Within rev-vdW-DF2, the RuCl2(CO)* → RuCl(CO)* + Cl* step on ruthenium/silicon-terminated CsCl-type RuSi(110) (remark: the saddle has no imaginary mode on a rigid slab) is found to have a ruthenium-chlorine distance in the activated complex (bond being broken) of 3.23 Å, a Bader charge on the adsorbate in the transition state (net) of -1.32 e and an E_ZPE(TS) − E_ZPE(IS) of -0.03 eV. Within rev-vdW-DF2, the reaction step from RuCl4* and AlH3* to AlH3Cl* and RuCl3* on the Ru(0001) facet (remark: the saddle is only one stage's, and another may be higher; DFT didn't follow the whole path) is found to have a ruthenium-chlorine distance in the activated complex (bond being broken) of 2.40 Å, a forming Cl-Al bond distance at the TS of 3.33 Å, an imaginary frequency of the transition state (magnitude, rigid slab) of 13 1/cm, a Bader charge on the adsorbate in the transition state (net) of -0.65 e and an E_ZPE(TS) − E_ZPE(IS) of -0.01 eV.